## monoclinic zirconia, Ga_Zr–V_O, charge -2, spin 1/2, on the O site with 3 Zr at a mean 2.09 Å, about C1 symmetry, nucleus: Zr with 7 O at 2.04 to 2.27 Å, 3.46 Å from the atom with the most spin
DFT-HSE06 results
remark: not checked against measurements
⁹¹Zr quadrupole coupling constant C_Q: -25.9 MHz
asymmetry parameter η: 0.75

## HfZrO4 (Pc), Si on Hf's site next to Si on Hf's site, polar orthorhombic phase, Hf and Zr in alternate (001) planes, charge +1, spin 1/2, about C1 symmetry, nucleus: Zr with 7 O at 2.04 to 2.33 Å, 2.33 Å from the atom with the most spin
PBEsol on HSE06 geometries results
remark: a lower, rearranged state exists
⁹¹Zr quadrupole coupling constant C_Q: -33.8 MHz
∫(ρ↑ − ρ↓) dV over the atom's Voronoi cell: -0.005 electrons

## polar orthorhombic hafnium oxide (#29), Ti_Hf–Zr_Hf, charge -2, spin 1, about C1 symmetry, nucleus: Zr with 7 O at 2.03 to 2.35 Å, part of the defect, 3.67 Å from the atom with the most spin
DFT-HSE06 results
remark: not checked against measurements; the electron may be partly the host's own
⁹¹Zr quadrupole coupling constant C_Q: 18.4 MHz
asymmetry parameter η: 0.85

## zirconium silicate (#141), P_Si–V_O, charge 0, spin 1/2, about Cs symmetry, nucleus: Zr with 7 O at 2.15 to 2.29 Å, with the most spin
PBEsol on HSE06 geometries results
remark: not checked against measurements
⁹¹Zr quadrupole coupling constant C_Q: 14.2 MHz